First-principles data

| Formula | Space group | System | Method | Remark | Result |
|---|---|---|---|---|---|
| orthorhombic Hf2PdSi2 | Immm | - | r2SCAN | - | density of states within about 0.4 eV of the Fermi level 0.496 states/eV per atom |
| tetragonal TaV | P4/mmm | superlattice, 3/3 stacking | r2SCAN | - | density of states within about 0.4 eV of the Fermi level 1.394 states/eV per atom; Drude plasma energy (mean over directions) 6.659 eV; Drude plasma energy (in the basal plane) 7.251 eV; Drude plasma energy (along c) 5.278 eV; resistivity times mean free path, ρλ (mean over directions) 5.160 10⁻¹⁶ Ω m²; resistivity times mean free path, ρλ (in the basal plane) 4.209 10⁻¹⁶ Ω m² |
| triclinic TiBrCl2 | P1 | - | BEEF-vdW | - | density of states within about 0.4 eV of the Fermi level 0.682 states/eV per atom; spin polarisation near the Fermi level 97.05 %; largest spin moment on one atom 0.887 μB |
| orthorhombic Ag2SO2 | Fdd2 | - | AM05 | - | density of states within about 0.4 eV of the Fermi level 0.478 states/eV per atom |
| trigonal In2B4As3Sb3 | P3m1 | - | LDA | - | density of states within about 0.4 eV of the Fermi level 0.125 states/eV per atom |
| orthorhombic SrNi2Ge2 | Fmmm | - | optB86b-vdW | - | density of states within about 0.4 eV of the Fermi level 0.628 states/eV per atom |
| cubic VGe | P213 | - | PBEsol | - | density of states within about 0.4 eV of the Fermi level 0.642 states/eV per atom |
| orthorhombic Ag5Au | Pmmm | - | PBEsol | - | density of states within about 0.4 eV of the Fermi level 0.257 states/eV per atom; highest zone-centre vibration of the computed cell 173.3 cm⁻¹ |
| rhombohedral VNbMoP3 | R3 | - | HSE06 | - | density of states within about 0.4 eV of the Fermi level 0.379 states/eV per atom |
| LuScIn4S8 | C2/m | - | TM | - | density of states within about 0.4 eV of the Fermi level 0.381 states/eV per atom |
| triclinic Pt5Sn | P-1 | - | LDA | - | density of states within about 0.4 eV of the Fermi level 0.808 states/eV per atom |
| Ta4W4TiRu | P-1 | - | HSE06 | - | density of states within about 0.4 eV of the Fermi level 0.534 states/eV per atom; highest zone-centre vibration of the computed cell 282.7 cm⁻¹ |
| Hf3Rh6Zn2Ga | Immm | - | vdW-DF-cx | - | density of states within about 0.4 eV of the Fermi level 0.470 states/eV per atom |
| cubic Sm2Rh6BC | Fm-3m | - | mBEEF | doubtful: the cell isn't fully relaxed | density of states within about 0.4 eV of the Fermi level 1.192 states/eV per atom; spin polarisation near the Fermi level 72.47 %; largest spin moment on one atom 5.302 μB |
| tetragonal Ti5S4 | I4/m | - | SOGGA | - | density of states within about 0.4 eV of the Fermi level 0.712 states/eV per atom |
| tetragonal TiNb2Si2 | P4/mbm | - | MS2 | - | density of states within about 0.4 eV of the Fermi level 0.351 states/eV per atom |
| monoclinic InTaSe4 | P2/c | - | PBEsol | - | density of states within about 0.4 eV of the Fermi level 0.231 states/eV per atom |
| monoclinic Nb4CuAgAl6 | C2/m | - | r2SCAN+rVV10 | - | density of states within about 0.4 eV of the Fermi level 0.417 states/eV per atom |
| B1 YSb | - | - | LDA | - | density of states within about 0.4 eV of the Fermi level 0.156 states/eV per atom; shear modulus (Hill average) 38.71 GPa; Young's modulus (Hill average) 97.93 GPa; elastic constant C11 172.5 GPa; elastic constant C12 17.92 GPa; elastic constant C44 23.41 GPa |
| tetragonal YFe2Al2C | P4/mmm | - | MS-PBEl | - | density of states within about 0.4 eV of the Fermi level 0.383 states/eV per atom |
| orthorhombic Y2PtAl | Amm2 | - | HSE03 | - | density of states within about 0.4 eV of the Fermi level 0.739 states/eV per atom |
| hexagonal Hf2TiMnAl3 | P6mm | - | r2SCAN+SOC | doubtful | density of states within about 0.4 eV of the Fermi level 0.542 states/eV per atom; largest spin moment on one atom 3.402 μB; largest orbital moment on one atom, in size 0.033 μB; energy of mixing from Hf2Ti2Al3 and Hf2Mn2Al3 in the P6/mmm structure -11.93 meV/atom |
| HfReSn2S8 | C2/m | - | r2SCAN | - | density of states within about 0.4 eV of the Fermi level 0.466 states/eV per atom |
| tetragonal ScNiAl2 | P4/mmm | - | r2SCAN | - | density of states within about 0.4 eV of the Fermi level 0.648 states/eV per atom |
| tetragonal Cu8SnSi | P4/m | - | HSE06 | doubtful | density of states within about 0.4 eV of the Fermi level 0.191 states/eV per atom |
| rhombohedral HgCu | R-3m | - | r2SCAN | - | density of states within about 0.4 eV of the Fermi level 0.251 states/eV per atom; highest zone-centre vibration of the computed cell 138.6 cm⁻¹ |
| VRh2Sn | I4/mmm | - | WC | - | density of states within about 0.4 eV of the Fermi level 0.863 states/eV per atom; spin polarisation near the Fermi level 55.87 %; largest spin moment on one atom 1.204 μB |
| orthorhombic In2Ga2NP2As | Pmm2 | - | rSCAN | - | density of states within about 0.4 eV of the Fermi level 0.027 states/eV per atom |
| tetragonal Hf2N | P42/mnm | - | HSE06 | - | density of states within about 0.4 eV of the Fermi level 0.320 states/eV per atom; highest zone-centre vibration of the computed cell 568.8 cm⁻¹ |
| cubic HfPd3 | Pm-3m | - | rSCAN | - | density of states within about 0.4 eV of the Fermi level 0.407 states/eV per atom |
| hexagonal BaSrMg4Ag6 | P6/mmm | ε_biax = +4.5% in the (10-10) plane | HSE06 | - | density of states within about 0.4 eV of the Fermi level 0.408 states/eV per atom |
| Au6ZnCu2 | P-1 | - | LDA | - | density of states within about 0.4 eV of the Fermi level 0.275 states/eV per atom |